[r²SCAN+rVV10] free-standing α-Al2O3(01-12) thin film (corundum, R-3c, 3 cation layers), indexed on a 4.8 × 4.8 × 13.0 Å cell, bare (remark: this method missed its lab check): change from the bulk in the spacing between cation layers 1 and 2 (counted from the face with the higher vacuum level) = -5.7 %, change from the bulk in the spacing between cation layers 2 and 3 (counted from the face with the higher vacuum level) = -9.3 %
[r²SCAN+rVV10] a free-standing (110) film of 4 cation layers cut from non-polar orthorhombic (Pbcn) ZrO2, indexed on a 5.0 × 5.6 × 5.2 Å cell, with 2 H2O taken up on each face per 39 Å² cell (remark: not checked against measurements; the Pbcn crystal isn't quite a minimum; it may have no barrier to the lower form; only metastable): change from the bulk in the spacing between cation layers 1 and 2 (counted from the surface, mean of both faces) = -3.7 %, change from the bulk in the spacing between cation layers 2 and 3 (counted from the surface, mean of both faces) = -2.8 %
[r²SCAN+rVV10] vacuum-separated HfO2 (001) slab containing 6 cation planes and constructed from the tetragonal structure (space group P42/nmc), indexed on a 3.6 × 3.6 × 5.2 Å cell, with 1 × (O replaced by 2 F) on each face per 25 Å² cell (remark: not checked against measurements; the film left that phase as it relaxed, and what it became depends on the search): change from the bulk in the spacing between cation layers 1 and 2 (counted from the surface, mean of both faces) = 1.4 %, change from the bulk in the spacing between cation layers 2 and 3 (counted from the surface, mean of both faces) = 1.4 %, change from the bulk in the spacing between cation layers 3 and 4 (counted from the surface, mean of both faces) = 1.3 %
[r²SCAN+rVV10] slab model of the orthorhombic Pca21 Hf0.5Zr0.5O2 (010) surface (free-standing, 4 cation layers), polar axis c, Hf and Zr in alternate planes, with 2 × (O replaced by 2 F) on each face per 27 Å² cell (remark: not checked against measurements; it may have no barrier to the lower form; only metastable): change from the bulk in the spacing between cation layers 1 and 2 (counted from the face with the higher vacuum level) = -0.8 %, change from the bulk in the spacing between cation layers 2 and 3 (counted from the face with the higher vacuum level) = -1.1 %, change from the bulk in the spacing between cation layers 3 and 4 (counted from the face with the higher vacuum level) = 8.7 %
[r²SCAN+rVV10] a free-standing (112) film of 6 cation layers cut from anatase (I41/amd) TiO2, with 1 × (O replaced by NH) on each face per 29 Å² cell (remark: not checked against measurements): change from the bulk in the spacing between cation layers 1 and 2 (counted from the surface, mean of both faces) = -2.1 %, change from the bulk in the spacing between cation layers 2 and 3 (counted from the surface, mean of both faces) = -0.4 %, change from the bulk in the spacing between cation layers 3 and 4 (counted from the surface, mean of both faces) = -0.5 %
[r²SCAN+rVV10] freestanding (11-20)-oriented film of wurtzite GaN (P63mc, 8 cation layers thick), bare (remark: this method missed its lab check): change from the bulk in the spacing between cation layers 1 and 2 (counted from the surface, mean of both faces) = -16.1 %, change from the bulk in the spacing between cation layers 2 and 3 (counted from the surface, mean of both faces) = 4.1 %, change from the bulk in the spacing between cation layers 3 and 4 (counted from the surface, mean of both faces) = -1.4 %, change from the bulk in the spacing between cation layers 4 and 5 (counted from the surface, mean of both faces) = 0.8 %
[r²SCAN+rVV10] isolated MgO(110) slab of 10 cation planes built from the B1 (Fm-3m) phase, 2×2 cell, with 1 NH3 taken up on each face per 50 Å² cell (remark: not checked against measurements): change from the bulk in the spacing between cation layers 1 and 2 (counted from the surface, mean of both faces) = -8.5 %, change from the bulk in the spacing between cation layers 2 and 3 (counted from the surface, mean of both faces) = 4.1 %, change from the bulk in the spacing between cation layers 3 and 4 (counted from the surface, mean of both faces) = -1.5 %, change from the bulk in the spacing between cation layers 4 and 5 (counted from the surface, mean of both faces) = 0.8 %, change from the bulk in the spacing between cation layers 5 and 6 (counted from the surface, mean of both faces) = -0.5 %
[r²SCAN+rVV10] freestanding (10-10)-oriented film of wurtzite AlN (P63mc, 6 cation layers thick), bare (remark: this method missed its lab check): change from the bulk in the spacing between cation layers 1 and 2 (counted from the surface, mean of both faces) = -2.7 %, change from the bulk in the spacing between cation layers 2 and 3 (counted from the surface, mean of both faces) = -0.4 %, change from the bulk in the spacing between cation layers 3 and 4 (counted from the surface, mean of both faces) = -0.1 %
[r²SCAN+rVV10] isolated slab of 4 cation layers cleaved from bulk rutile SnO2 (P42/mnm) along the (101) plane, bare (remark: this method missed its lab check): change from the bulk in the spacing between cation layers 1 and 2 (counted from the surface, mean of both faces) = -2.0 %, change from the bulk in the spacing between cation layers 2 and 3 (counted from the surface, mean of both faces) = 1.0 %